Simulation summary

Sr<sub>2</sub>Rh<sub>2</sub>Ir<sub>3</sub>B<sub>4</sub> (space group Fmmm, orthorhombic) by r2SCAN -> volumetric mass density 10.54 g cm⁻³, decomposition energy ΔE<sub>d</sub> (compound minus competing phases) -17 meV/atom, cohesive energy of the solid 6.17 eV/atom, density of states at the Fermi level 0.29 per eV per atom
CsAu<sub>3</sub> (space group P-62m, hexagonal) by r2SCAN -> volumetric mass density 9.41 g cm⁻³, decomposition energy ΔE<sub>d</sub> (compound minus competing phases) 7 meV/atom, cohesive energy of the solid 3.00 eV/atom, density of states at the Fermi level 0.27 per eV per atom
ScTaOs<sub>2</sub> (space group Fm-3m, cubic) by r2SCAN -> volumetric mass density 15.68 g cm⁻³, decomposition energy ΔE<sub>d</sub> (compound minus competing phases) -92 meV/atom, cohesive energy of the solid 7.66 eV/atom, density of states at the Fermi level 0.09 per eV per atom
CuAsP (space group P2<sub>1</sub>/c, monoclinic) by r2SCAN -> volumetric mass density 5.33 g cm⁻³, decomposition energy ΔE<sub>d</sub> (compound minus competing phases) 51 meV/atom, cohesive energy of the solid 3.43 eV/atom
TlIrCl<sub>6</sub> (space group R-3m, rhombohedral) by rev-vdW-DF2 -> volumetric mass density 4.25 g cm⁻³, decomposition energy ΔE<sub>d</sub> (compound minus competing phases) 41 meV/atom
Li<sub>2</sub>MgSnSe<sub>4</sub> (space group I-42m, tetragonal) by r2SCAN+rVV10 -> volumetric mass density 3.90 g cm⁻³, decomposition energy ΔE<sub>d</sub> (compound minus competing phases) -5 meV/atom, cohesive energy of the solid 3.49 eV/atom; vs experimental value: Li2MgSnSe4 (orthorhombic): density 3.867 g/cm³ (calculated from X-ray cell)
Sr<sub>2</sub>YTaO<sub>6</sub> (space group P2<sub>1</sub>/c, monoclinic) by r2SCAN -> volumetric mass density 6.38 g cm⁻³, decomposition energy ΔE<sub>d</sub> (compound minus competing phases) -45 meV/atom, cohesive energy of the solid 6.74 eV/atom
Ir<sub>5</sub>PtBe<sub>3</sub> (space group I4mm, tetragonal) by r2SCAN -> volumetric mass density 18.17 g cm⁻³, decomposition energy ΔE<sub>d</sub> (compound minus competing phases) 26 meV/atom, cohesive energy of the solid 6.29 eV/atom, density of states at the Fermi level 0.46 per eV per atom